{"formula": "cubic MnFe2Ga", "sg": "No. 225", "case": "on the lattice of MnFe2Si", "xc": "DFT-PBEsol", "density of states within about 0.2 eV of the Fermi level [states/eV per atom]": 0.384, "mean Fermi velocity [10⁵ m/s]": 1.650, "spin polarisation near the Fermi level [%]": 72.35, "largest spin moment on one atom [μB]": 2.171}
{"formula": "TiSiC2", "sg": "P3m1", "xc": "PET-OMAD-S (machine-learned potential)", "shear modulus (Hill average) [GPa]": 79.66, "Young's modulus (Hill average) [GPa]": 208.3, "elastic constant C11 [GPa]": 325.2, "elastic constant C12 [GPa]": 109.7, "elastic constant C13 [GPa]": 130.5, "elastic constant C33 [GPa]": 242.2}